Calculated properties

a-InGaZnO4 (cooling rate 270 K/ps), In atom (with a share of the trapped electrons; neighbours O at 2.04, 2.05, 2.23, 2.35 and 2.49 Å; nearest metal Ga at 3.00 Å; 2.1 Å from the defect) at an O vacancy (charge 0; the missing O was bonded to 2 In and 2 Zn; nearest metals Zn at 1.7 Å, In at 1.9 Å, In at 2.1 Å, Zn at 2.6 Å and Zn at 3.2 Å)
functional: HSE06 ΔSCF on r²SCAN geometries
remark: not checked against measurements; a learned potential made the glass
In 3d chemical shift in binding energy, referenced to the average of all In sites in the defect-free film: 0.10 eV